{"formula": "cesium tungsten chloride CsW₃Cl₉", "sg": "P3̄", "xc": "r²SCAN+U+rVV10", "second-order elastic constant C11 [GPa]": 32.9, "second-order elastic constant C12 [GPa]": 9.5, "second-order elastic constant C13 [GPa]": 8.3, "second-order elastic constant C33 [GPa]": 37.4, "second-order elastic constant C44 [GPa]": 10.6, "second-order elastic constant C14 [GPa]": 0.6}
{"formula": "Ca-Pt-Ag compound Ca₅PtAg₄", "sg": "P4/mmm", "xc": "DFT (r2SCAN)", "second-order elastic constant C11 [GPa]": 72.6, "second-order elastic constant C12 [GPa]": 33.3, "second-order elastic constant C13 [GPa]": 35.5, "second-order elastic constant C33 [GPa]": 63.3, "second-order elastic constant C44 [GPa]": 23.2, "second-order elastic constant C66 [GPa]": 22.7}